atomic F adsorbed on Si(111), with one H on each top Si atom, coverage 0.87 per nm² | r2SCAN+rVV10 (remark: not checked against measurements; a bond of the surface opens) | adsorption energy (negative if bound) -3.34 eV | adsorption energy relative to ½ F2 -2.48 eV
adsorption of Ru(acac)3 on bare Co(0001), non-dissociative adsorption, θ = 0.68 nm⁻² | rev-vdW-DF2 (remark: the same calculation in r2SCAN+rVV10 missed its lab check) | adsorption energy (negative if bound) -1.94 eV
AlH3(N(CH3)3) adsorbed on Al-terminated θ-CuAl2(001) precovered with 1.1 acac per nm², 1.83 nm² cell, acac: acetylacetonate | optB88-vdW//rev-vdW-DF2 (remark: the same calculation in rev-vdW-DF2 missed its lab check on clean surfaces) | adsorption energy E_ads (negative = bound) -1.66 eV
MoO2Cl2 adsorbed on Si-precovered Mo(110) with 16.9 Si atoms per nm², cell cross-section 1.12 nm^2 | optB88-vdW//rev-vdW-DF2 (remark: the same calculation in rev-vdW-DF2 missed its lab check on clean surfaces; the surface itself rearranges; the layer rearranges into a higher form than its reference, and a lower one may exist; a ligand has nearly left the adsorbed molecule) | adsorption energy E_ads (negative = bound) -1.94 eV
InCl3 adsorbed on α-cristobalite SiO2(101) with 2.4 OSiMe3 and 2.4 OH per nm², coverage 0.61 per nm², intact | RPBE-D3//r2SCAN+rVV10 (remark: not checked against measurements; distant slab atoms move, so it may depend on the cell's size; one of several forms of this termination; counts from the monomer, though the vapour can be largely dimers) | adsorption energy (negative if bound) -0.76 eV
N2(ads) on Ru(0001) with an initial EtCp coverage of 1.9 per nm², cell cross-section 1.59 nm^2 | r2SCAN+rVV10//rev-vdW-DF2 (remark: the same calculation in rev-vdW-DF2 missed its lab check on clean surfaces) | adsorption energy E_ads (negative = bound) -0.94 eV
RuCp2 adsorbed on hydroxylated monoclinic HfO2(-111), with 2.3 terminal OH, 2.3 bridging OH and 2.3 H2O per nm², non-dissociative adsorption, θ = 0.76 nm⁻² | RPA@PBEsol//r2SCAN+rVV10 (remark: not checked against measurements) | adsorption energy (negative if bound) -0.53 eV
GaCl3 adsorbed at the bare (100) face of cubic TaN, distorted, non-dissociative adsorption, θ = 0.65 nm⁻² | r2SCAN+rVV10 (remark: this method missed its lab check; partly dissociated, with a bond stretched by over 18%; the thin slab distorts; counts from the monomer, though the vapour can be largely dimers; the surface is metastable, as it has a lower form; at best metastable, as a reacted form is lower in r2SCAN+rVV10) | adsorption energy (negative if bound) -4.28 eV
SiCl4 adsorbed on NH2/NH3-terminated GaN(0001), 3 NH2 and 1 NH3 per 4 top Ga atoms, non-dissociative adsorption, θ = 0.95 nm⁻² | ωB97M-V//r2SCAN+rVV10 (remark: not checked against measurements; the slab has an unscreened polarization field; at best metastable, as a reacted form is lower in r2SCAN+rVV10) | adsorption energy (negative if bound) -0.45 eV
MoOCl4 on a free-standing MoS2 monolayer, non-dissociative adsorption, θ = 0.72 nm⁻² | r2SCAN+rVV10 (remark: not checked against measurements; the gap nearly closes, so it's sensitive to the cell and method) | adsorption energy (negative if bound) -0.54 eV
EtOH adsorbed on fluorinated β-Ga2O3(010), with 2.9 terminal F and 8.7 bridging F per nm², non-dissociative adsorption, θ = 0.73 nm⁻² | rev-vdW-DF2//r2SCAN+rVV10 (remark: not checked against measurements; the surface is metastable, as it has a lower form) | adsorption energy (negative if bound) -1.69 eV
hexafluoroacetylacetone (enol) adsorbed on bare bixbyite Y2O3(111), coverage 0.52 per nm², intact | r2SCAN+rVV10 (remark: not checked against measurements; at best metastable, as a reacted form is lower in r2SCAN+rVV10) | adsorption energy (negative if bound) -3.23 eV